PBEsol on HSE06 geometries run on hexagonal lanthana (space group P-3m1), complex formed by a H interstitial defect and a substitutional N impurity at the O site, charge +1, spin 1/2, on the O site with 6 La at a mean 2.73 Å, about C1 symmetry, nucleus: La with 6 O at 2.27 to 2.69 Å, 1 H at 2.52 Å and 1 N at 2.92 Å, 2.92 Å from the atom with the most spin (remark: this charge is never the stable one; another electronic state than HSE06's; the isotropic part lacks core polarization) finished: isotropic hyperfine constant a_iso of ¹³⁹La = -9.83 MHz, anisotropic ¹³⁹La hyperfine coupling constant b (A∥ = a + 2b) = 4.29 MHz